Computed values

| Crystal | Symmetry | System | Theory | Remark | Result |
|---|---|---|---|---|---|
| Al2O3/Si(001) stack | - | O atom (bonded to 1 Si at 1.68 Å and 2 Al at 1.84 to 2.10 Å; 1.8 Å from the defect's centre; 1.2 Å into the amorphous Al2O3 from the interface) at an O vacancy (charge 0; 0.2 Å into the amorphous Al2O3 from the interface) in a stack | HSE06 hybrid DFT | one small model of the interface; includes a wider rearrangement of the stack | intrinsic-atomic-orbital (IAO) charge of O (ground state) -0.85 e |
| interstitial O in amorphous InGaZnO4 (cooled at 3 K/ps) | - | at a site where it rests at charge 0 as a peroxide ion, with O bonded to In at 2.19 Å, In at 2.22 Å, Zn at 2.26 Å, and O bonded to Ga at 2.10 Å, Zn at 2.11 Å, Fermi level at the conduction band minimum, against ½O2 | HSE06 hybrid DFT | a learned potential made the glass; not checked against measurements, and a related check on crystals missed; one site in one model | formation energy (charge 0) 1.00 eV; formation energy (charge -2) -1.12 eV |
| cubic Sc2O3 | Ia-3 | In on Sc's site, on the 8a site with 6 O neighbours at a mean 2.12 Å | r²SCAN with HSE06 band edges | - | highest stable charge 0.00 e; lowest stable charge -2 e |
| hydroxylated monoclinic HfO2 (001) surface with 7.6 bridging OH/nm², after uptake of 1.9 HCl/nm² | - | removal of one surface atom as H2O(g), cell area 1.05 nm² | rev-vdW-DF2//r²SCAN+rVV10 | not checked against measurements; an upper bound | removal energy (at the easiest site found, with any ligands taken from the surface) 1.65 eV |